compound; space group; case; method; remark; result
Mo1 Ni2 Ru3; No. 38; (010) surface plane, 8.0 Å film; r2SCAN; -; work function Φ 4.30 eV
Mg1 O4 Zn3; No. 65; neutral Zn antisite on the Mg site (ZnMg), 32-atom cell, from the pure elements; HSE06; -; formation enthalpy 2.86 eV
diiron silicide; No. 164; (11-20) surface plane, 7.8 Å film; MACE-MPA-0 (machine-learned potential); -; surface energy per unit area 2.08 J/m2
Au3 Pd1 Sn6; No. 156; (11-20) surface plane, 6.8 Å film; HSE06; doubtful: it includes the strain energy of another functional's geometry; surface energy per unit area 0.59 J/m2
MnB2; P6/mmm; neutral Mn vacancy, 24-atom cell; r2SCAN; -; "density of states within about 0.4 eV of the Fermi energy 0.219 states/eV per atom; spin polarization around the Fermi energy 19.31 %; total magnetization of the cell 3.854 μB; maximum spin magnetic moment on a single atom 2.928 μB"
CuFeSb; R3m; (11-20) surface, 8.1 Å film; r2SCAN; -; net spin moment 0.98 μ_B/atom
Ga1 In7 Se8; No. 160; two-dimensional (2D) nanosheet, 1 layer; rMS-RPBEl; doubtful; IP 5.88 eV
O4 Pd1 Pt1 Rb2; No. 38; -; PBEsol; -; V/N 21.4 Å^3/atom
Cl1 Cs1 O2 Rb1; No. 8; (010) surface plane, 7.3 Å film; LDA; -; theoretical band gap 0.00 eV
Co4 Ge4 Ti3 Zr1; No. 8; -; r²SCAN+rVV10; -; "density of states within about 0.4 eV of the Fermi energy 0.775 states/eV per atom; energy of mixing ΔE_mix (reference states: TiCoGe and ZrCoGe, both in space group P63mc) 9.926 meV/atom"
Lu1 O4 Y1; -; (010)-oriented slab, about 7 Å thick (on the ordered crystal's own axes), with La for the outermost Lu; r2SCAN; -; EA 0.84 eV
CaCoMnGe2; I-4m2; (100) surface, 3.9 Å film; LDA; -; net spin moment 0.73 μ_B/atom